Simulation summary

According to DFT-r2SCAN, the (20-25) surface of Zr2VRe3 (space group R-3m) has a work function φ of 3.76 eV. At the DFT-r2SCAN level, the (10-2) surface of NiPt3Si4 (space group P21/m) (no spin) shows a work function φ of 4.98 eV. At the DFT-r2SCAN level, the (010) surface of Na2Ru2O7 (space group Ima2) shows a work function φ of 5.18 eV. At the DFT-r2SCAN level, N3 Re1 Zr1(132) surface (space group Cmcm, no. 63) shows a work function φ of 4.05 eV.